Calculated properties

the gas-phase dissociative ionization e⁻ + BH(tBu)2 → B(tBu)2 + H⁺ + 2 e⁻ was studied in PBE0-D3(BJ)//ωB97X-D3(BJ) (remark: not checked against measurements), where its minimum energy thermochemically required for the reaction at 0 K equals 17.83 eV.

the gas-phase dissociative ionization e⁻ + YH(NEtMe)2 → YH(NEtMe)⁺ (rearranged) + NEtMe + 2 e⁻ was studied in r²SCAN-D4//ωB97X-D3(BJ) (remark: not checked against measurements), where its minimum energy thermochemically required for the reaction at 0 K equals 8.80 eV.

Within r²SCAN-D4//ωB97X-D3(BJ), the gas-phase dissociative electron attachment e⁻ + Fe(chd)(CO)3 → Fe(CO)3⁻ + chd (chd: 1,3-cyclohexadiene) (remark: not checked against measurements; the double hybrid and the other functionals disagree; a ground state's spin is unsure) is found to have a minimum energy thermochemically required for the reaction at 0 K of 0.83 eV.

Within ωB97M-V//ωB97X-D3(BJ), the gas-phase dissociative electron attachment e⁻ + Ru(CO)(tBu-dad) → Ru(tBu-dad)⁻ + CO (tBu-dad: 1,4-di-tert-butyl-1,4-diazabutadiene) (remark: not checked against measurements; far from the other functionals; a ground state's spin is unsure) is found to have a minimum energy thermochemically required for the reaction at 0 K of 1.51 eV.